Gd2Sc2Ge2C (I4/mmm) was studied in r2SCAN, where its electrons per atom (filled shells, Gd 5d) equals 1.9, its electrons per atom (filled shells, Gd 4f) equals 7.0, its band centre from the Fermi level (filled shells, Gd 4f) equals -5.60 eV, its electrons per atom (filled shells, Sc 3d) equals 1.7, its electrons per atom (filled shells, Ge 4s) equals 1.4 and its band centre from the Fermi level (filled shells, Ge 4s) equals -8.34 eV. Within r2SCAN, K2HfSi3O9 (P63/m) is found to have an electrons per atom (filled shells, O 2p) of 5.1 and a band centre from the valence band top (filled shells, O 2p) of -2.31 eV. Within r2SCAN, Pt9ZnAl2 (P4/mmm) is found to have an electrons per atom (filled shells, Pt 5d) of 9.0, a band centre from the Fermi level (filled shells, Pt 5d) of -3.53 eV, an electrons per atom (filled shells, Zn 3d) of 10, a band centre from the Fermi level (filled shells, Zn 3d) of -7.08 eV, an electrons per atom (filled shells, Al 3p) of 2.1 and a band centre from the Fermi level (filled shells, Al 3p) of -5.05 eV. Within r2SCAN+rVV10, C18H6Br2N2O2 (P21/c, #14) is found to have an electrons per atom (filled shells, N 2p) of 3.5, a band centre from the valence band top (filled shells, N 2p) of -4.38 eV, an electrons per atom (filled shells, Br 4p) of 5.0 and a band centre from the valence band top (filled shells, Br 4p) of -2.53 eV. Within r2SCAN+rVV10, Br6KLaTl2 (P21/c, #14) is found to have an electrons per atom (filled shells, K 3p) of 6.0, a band centre from the valence band top (filled shells, K 3p) of -12.13 eV, an electrons per atom (filled shells, Tl 6s) of 2.0, a band centre from the valence band top (filled shells, Tl 6s) of -3.28 eV, an electrons per atom (filled shells, Tl 6p) of 0.8 and an electrons per atom (filled shells, La 5d) of 1.6. Within r2SCAN, Al2C2Ta3Ti (P3m1, #156) is found to have an electrons per atom (filled shells, Ti 3d) of 2.8, a band centre from the Fermi level (filled shells, Ti 3d) of -2.50 eV, an electrons per atom (filled shells, Ta 5d) of 3.9, a band centre from the Fermi level (filled shells, Ta 5d) of -3.45 eV, an electrons per atom (filled shells, Al 3p) of 2.3 and a band centre from the Fermi level (filled shells, Al 3p) of -3.25 eV. Within r2SCAN, GeRu4Zn2Zr (P4/mmm, #123) is found to have an electrons per atom (filled shells, Ge 4s) of 1.3, a band centre from the Fermi level (filled shells, Ge 4s) of -9.56 eV, an electrons per atom (filled shells, Ge 4p) of 2.9 and a band centre from the Fermi level (filled shells, Ge 4p) of -4.10 eV. Within r2SCAN, RbBa3SbO6 (R-3c) is found to have an electrons per atom (filled shells, Sb 5p) of 1.1, a band centre from the valence band top (filled shells, Sb 5p) of -3.42 eV, an electrons per atom (filled shells, O 2p) of 5.3 and a band centre from the valence band top (filled shells, O 2p) of -1.22 eV. Within r2SCAN+rVV10, Mn2SeTe2 (R-3m, #166) is found to have an electrons per atom (filled shells, Mn 3d) of 5.4, a band centre from the Fermi level (filled shells, Mn 3d) of -3.63 eV, an electrons per atom (filled shells, Te 5s) of 1.9, a band centre from the Fermi level (filled shells, Te 5s) of -11.24 eV, an electrons per atom (filled shells, Te 5p) of 4.5 and a band centre from the Fermi level (filled shells, Te 5p) of -2.72 eV. MnO24P6Ta3 (P1, #1) was studied in r2SCAN+U, where its electrons per atom (filled shells, O 2p) equals 5.0 and its band centre from the valence band top (filled shells, O 2p) equals -4.07 eV. Within r2SCAN, Co13Ir2 (P-1, #2) is found to have an electrons per atom (filled shells, Co 3d) of 7.7, a band centre from the Fermi level (filled shells, Co 3d) of -2.97 eV, an electrons per atom (filled shells, Ir 5d) of 8.1 and a band centre from the Fermi level (filled shells, Ir 5d) of -3.73 eV. Within r2SCAN+rVV10, C20H14O4 (P-1, #2) is found to have an electrons per atom (filled shells, C 2p) of 2.7, a band centre from the valence band top (filled shells, C 2p) of -4.95 eV, an electrons per atom (filled shells, H 1s) of 0.7, a band centre from the valence band top (filled shells, H 1s) of -5.37 eV, an electrons per atom (filled shells, O 2p) of 4.3 and a band centre from the valence band top (filled shells, O 2p) of -4.16 eV.